First-principles data

With DFT-r2SCAN, we obtain for Co4NiSi10 [R-3m] a mean atomic volume of 12.6 A^3/atom.

Calculations on Al8Te2Se3S3 [No. 8] (under biaxial strain of -0.75% in the (100) plane) with r²SCAN+D3(BJ) yield a lattice parameter a of 16.74 Å, a b-axis lattice constant of 3.735 Å, a c of 12.88 Å, a ρ of 3.333 g/cc, an average nearest-neighbour interatomic distance of 2.415 Å and a smallest first-neighbour distance of aluminum of 2.338 Å.

Calculations on MnFe7 [No. 10] (+3% biaxial strain parallel to (001), zero out-of-plane strain) with DFT-PBE yield a mean density of states in a window of roughly ±0.2 eV centred on E_F of 0.907 states/eV per atom, a spin polarisation of the electronic states near the Fermi level of 34.48 %, a highest spin moment of any atom of 2.454 μB and a mean biaxial stress (tension positive) of 11.62 GPa.

With DFT-PBE, we obtain for W3MoTe8 [Pmm2] (remark: doubtful) a harmonic mean of the directional hole effective masses of 1.131 mₑ.

With DFT-r2SCAN, we obtain for Ag3Ni3Sn2 [No. 187] a ρ of 9.752 g/cc, an average nearest-neighbour interatomic distance of 2.709 Å, a lattice parameter a of 5.713 Å, a c of 4.439 Å and a Ni-site bond length averaged over the 12 nearest neighbours of 2.806 Å.

With DFT-PBE, we obtain for NbTi2O6 [No. 21] a mean density of states in a window of roughly ±0.2 eV centred on E_F of 0.466 states/eV per atom, a spin polarisation of the electronic states near the Fermi level of 61.20 % and a highest spin moment of any atom of 0.213 μB.

Calculations on a sheet of BiTeCl with PBE+D3 (remark: doubtful) yield a VBM depth below vacuum of 6.00 eV.

With DFT-PBE, we obtain for monoclinic lithium metazirconate [No. 15] (under biaxial strain of +3% in the (001) plane) a strain-induced change in total energy of 10.36 meV atom⁻¹ and a mean biaxial stress (tension positive) of 5.362 GPa.

With PET-OMAD-S (machine-learned potential), we obtain for MgZnO2 [Cmmm] (+1.6% biaxial strain in the (001) plane, other dimensions held) a strain-induced change in total energy of 4.420 meV atom⁻¹ and a mean biaxial stress (tension positive) of 3.490 GPa.

With DFT-PBEsol, we obtain for SnWO5 [Pm] (-0.8% biaxial strain in the (001) plane) a mean atomic volume of 13.4 A^3/atom.

With PET-OMAD-S (machine-learned potential), we obtain for LiRhAl2 [No. 225] (fixed LiRhGa2 cell) a polycrystalline longitudinal sound velocity of 6.086 km s⁻¹, a polycrystalline transverse sound velocity of 3.296 km s⁻¹ and an elastic-constant Debye temperature T_D of 461.2 K.

Calculations on zirconium orthosilicate (ZrSiO4) [No. 141] (under biaxial strain of +0.75% in the (001) plane) with HSE06@PBE yield a computed smallest valence-to-conduction band gap at the same k-point of 7.115 eV.

Calculations on Nb2O5 [Cmmm] with SevenNet-l3i5 (machine-learned potential) yield a formation energy from the elements of -2.51 eV/atom. Measurements on Nb2O5 (high-temperature form, P2/m) find a formation enthalpy of -454 kcal/mol (298 K).

With DFT (LDA), we obtain for SnGe2Si3N8 [No. 6] (at 5 GPa) a m_e* of 0.42 mₑ.

With DFT-PBEsol, we obtain for NaLaCu10 [No. 191] (fixed NaLaPd10 cell) a mean density of states in a window of roughly ±0.4 eV centred on E_F of 0.434 states/eV per atom.

With PET-OMat-S+D3(BJ) (machine-learned potential), we obtain for YSc2Ga3N6 [No. 5] (under biaxial strain of +1.5% in the (010) plane) a mean atomic volume of 11.3 A^3/atom.